{"formula": "Zr segregant at the Ta-terminated Mo(110)/WC-type TaN(0001) coincidence interface", "case": "ground-state solute site, one solute per 1.05 nm² of interface, lattice-matched at 15:14 surface cells with a 0.4° twist, TaN strained by 1.4% and -0.7%", "xc": "r2SCAN", "remark": "an idealized interface, with no sites tried inside the TaN", "shortest Zr-Mo distance from the solute [Å]": 2.72, "Bader charge of the Zr solute [e]": 1.20, "Hirshfeld magnetic moment of the Zr solute [μB]": 0.00, "Voronoi volume of the Zr solute [Å³]": 16.4}